Calculated properties

| crystal | space group | system | experiment | method | remark | result |
|---|---|---|---|---|---|---|
| Rb2BrI | P4/mmm | S substituting for I, 1 in 8 | - | PBEsol | - | substitution energy 2.84 eV |
| Ru2GeSi | P21 | (001) surface, 4.8 Å film | - | PBE | - | surface energy 1.97 J/m2 |
| trigonal ordered Mg0.875Zn0.125S | P3m1 | - | - | PBE | - | volume 22.7 Å³/atom |
| monoclinic BiSb5Te9 | Cm | free-standing 2D crystal, 2-layer slab | - | r2SCAN+D3(BJ) | - | hole mass (harmonic mean over directions) 0.535 m_e |
| w-BN | P63mc | (11-20) surface, 6.4 Å film | - | LDA | - | mean distance to the nearest neighbour 1.481 Å; distance between the film's outermost nuclei 4.970 Å; shortest distance between two atoms 1.404 Å |
| wurtzite CdTe (11-20) | - | 6.9 Å slab | - | PBE+D3(BJ) | doubtful: it includes the strain energy of another functional's geometry | surface energy 0.36 J/m2 |
| trigonal iron nickel telluride (FeNiTe2) | P-3m1 | (11-20) surface, 3.9 Å slab | - | PET-OMat-S (machine-learned potential) | - | surface energy 0.14 J/m2 |
| dhcp Al (0001) | P63/mmc | 7.1 Å slab | Al (Fm-3m): mean surface energy 0.98 J/m² (crystal-vapor) | PBEsol | - | surface energy 0.93 J/m2 |
| Cu3AsSe4 | I-42m | Zn substituting for Cu (site 2 of 2), 16.7% Zn | - | PBE | - | lattice constant a 5.690 Å; lattice constant c 11.25 Å; mean distance from the doped site to its 4 nearest neighbours 2.500 Å; change in volume per atom 2.406 % |
| Ga2CO | P3m1 | neutral Ga interstitial, 36-atom cell | - | LDA | - | density of states within about 0.4 eV of the Fermi level 0.071 states/eV per atom |
| AlTi2C MAX phase | - | Ta incorporated on the Ti sublattice, 1 out of 16 | - | PBEsol | - | substitution energy 0.12 eV |
| Nb3RuN4 | P3m1 | Sn substituting for Nb (site 1 of 3), under -0.75% of biaxial strain in the (0001) plane, 8.33% Sn | - | r²SCAN | - | density of states within about 0.4 eV of the Fermi level 0.367 states/eV per atom |